Q: What does HSE06 + SOC give for n-type carriers in TaLaON$_2$ (Fmmm)?
A: The thermopower S with 1e+18 carriers/cm³ at 300 K is -513 μV K⁻¹, the thermopower S with 1e+19 carriers/cm³ at 300 K is -318 μV K⁻¹, the thermopower S with 1e+20 carriers/cm³ at 300 K is -144 μV K⁻¹ and the thermopower S with 1e+21 carriers/cm³ at 300 K is -36 μV K⁻¹.

Q: What does r2SCAN + SOC give for holes in the valence band of WO$_3$ (P$\bar{4}$2$_1$m)?
A: The thermopower S with 1e+18 carriers/cm³ at 300 K is 666 μV K⁻¹, the thermopower S with 1e+19 carriers/cm³ at 300 K is 468 μV K⁻¹, the thermopower S with 1e+20 carriers/cm³ at 300 K is 270 μV K⁻¹ and the thermopower S with 1e+21 carriers/cm³ at 300 K is 83 μV K⁻¹.

Task: estimate the HSE06 + SOC result for holes in IrF3 (R-3c).
Answer: thermopower S with 1e+18 carriers/cm³ at 300 K 669 μV K⁻¹, thermopower S with 1e+19 carriers/cm³ at 300 K 471 μV K⁻¹, thermopower S with 1e+20 carriers/cm³ at 300 K 281 μV K⁻¹ and thermopower S with 1e+21 carriers/cm³ at 300 K 138 μV K⁻¹

Task: estimate the r2SCAN + SOC result for n-type carriers in HfO$_2$ (Pbca).
Answer: thermopower S with 1e+18 carriers/cm³ at 300 K -553 μV K⁻¹, thermopower S with 1e+19 carriers/cm³ at 300 K -356 μV K⁻¹, thermopower S with 1e+20 carriers/cm³ at 300 K -172 μV K⁻¹ and thermopower S with 1e+21 carriers/cm³ at 300 K -64 μV K⁻¹

Task: estimate the HSE06 + SOC result for n-type carriers in HfP$_2$S$_6$ (Fdd2).
Answer: thermopower S with 1e+18 carriers/cm³ at 300 K -624 μV K⁻¹, thermopower S with 1e+19 carriers/cm³ at 300 K -426 μV K⁻¹, thermopower S with 1e+20 carriers/cm³ at 300 K -235 μV K⁻¹ and thermopower S with 1e+21 carriers/cm³ at 300 K -78 μV K⁻¹

Task: estimate the HSE06 + SOC result for n-type carriers in AuYBaTe$_2$Se (Cmcm).
Answer: thermopower S with 1e+18 carriers/cm³ at 300 K -437 μV K⁻¹, thermopower S with 1e+19 carriers/cm³ at 300 K -245 μV K⁻¹, thermopower S with 1e+20 carriers/cm³ at 300 K -90 μV K⁻¹ and thermopower S with 1e+21 carriers/cm³ at 300 K -27 μV K⁻¹

Task: estimate the HSE06 + SOC result for electrons in PbTaF7 (P21/m).
Answer: thermopower S with 1e+18 carriers/cm³ at 300 K -609 μV K⁻¹, thermopower S with 1e+19 carriers/cm³ at 300 K -411 μV K⁻¹, thermopower S with 1e+20 carriers/cm³ at 300 K -221 μV K⁻¹ and thermopower S with 1e+21 carriers/cm³ at 300 K -73 μV K⁻¹

Task: estimate the r2SCAN + SOC result for holes in the valence band of Al$_2$GaSb$_3$ (Cc) (remark: The undoped crystal's own electrons and holes change the coefficient by 10 μV/K or more up to 10¹⁸ per cm³ at 900 K, and the second set's often at heavier doping and lower temperature too. Those values hang on the gap, and on giving electrons and holes the same relaxation time. r2SCAN usually makes a gap too narrow. HSE06 gives these bands a gap of 1.35 eV).
Answer: thermopower S with 1e+18 carriers/cm³ at 300 K 418 μV K⁻¹, thermopower S with 1e+19 carriers/cm³ at 300 K 227 μV K⁻¹, thermopower S with 1e+20 carriers/cm³ at 300 K 81 μV K⁻¹ and thermopower S with 1e+21 carriers/cm³ at 300 K 28 μV K⁻¹